γ-Y2Si2O7 (space group P21/c), S substituting for O (site 3 of 4), 3.57% S / HSE06 / lattice constant a: 4.717 Å / lattice constant b: 10.91 Å / lattice constant c: 5.661 Å / mean distance from the doped site to its nearest neighbour: 2.093 Å / change in volume per atom: 2.009 %
RbPS3 (space group Immm, No. 71), (110)-oriented surface, film thickness 21.4 Å / r2SCAN+D3(BJ) / theoretical band gap: 2.11 eV
BiScTe3 (space group R3m, No. 160), 2D slab, 1 ML / HSE06+D3 (remark: doubtful) / ionization energy: 5.53 eV
Nb3WMo6 (space group P21/m, No. 11) / HSE12s / theoretical band gap: 0.00 eV
CsCo2S2 (space group I4/mmm), (101) surface, 7.1 Å film / PBEsol / work function: 3.38 eV
HfFe4Al (space group F-43m, No. 216) / r2SCAN+rVV10 / density of states within about 0.4 eV of the Fermi level: 0.715 states/eV per atom / spin polarisation near the Fermi level: -17.67 % / largest spin moment on one atom: 2.200 μB
Ba3Sn2O7 (space group Cmmm) / r2SCAN / lattice constant a: 4.162 Å / lattice constant b: 22.30 Å / lattice constant c: 4.072 Å
Nb3Te4 (space group P63/m, No. 176), gold-for-niobium substitution (Au_Nb), 1 out of 12 / MACE-MPA-0 (machine-learned potential) / substitution energy: 1.73 eV
In3Sn (space group Pm-3m, No. 221), (111)-oriented surface, film thickness 8.1 Å / HISS / theoretical band gap: 0.00 eV; vs experiment: bulk In3Sn (I4/mmm): band gap 0 eV (a metal, no gap)
Ti5Sn3 (space group P63/mcm, No. 193), rhodium-for-titanium substitution (Rh_Ti) (8-fold site), 1 out of 20 / r2SCAN / lattice constant a: 8.026 Å / lattice constant c: 5.399 Å / mean distance from the doped site to its 8 nearest neighbours: 2.757 Å / change in volume per atom: -0.851 %
half-Heusler TiPtGe (space group F-43m), Ta substituting for Ge, 1 in 8 / r2SCAN / net spin moment of the cell: 1 μB / largest spin moment on one atom: 0.222 μB
orthorhombic yttrium orthoaluminate, gallium-for-aluminum substitution (Ga_Al), 1 out of 8 / HISS / theoretical widest gap near the Fermi level: 8.430 eV / theoretical gap between filled and empty levels: 8.430 eV